Computed values

Q: What does MACE-MPA-0 (machine-learned potential) give for trigonal BeCaSSe (space group P3m1, #156)?
A: The single-crystal elastic constant C11 is 48.69 GPa, the single-crystal elastic constant C12 is 30.54 GPa, the single-crystal elastic constant C13 is 29.16 GPa, the single-crystal elastic constant C33 is 122.1 GPa and the single-crystal elastic constant C44 is -4.60 GPa.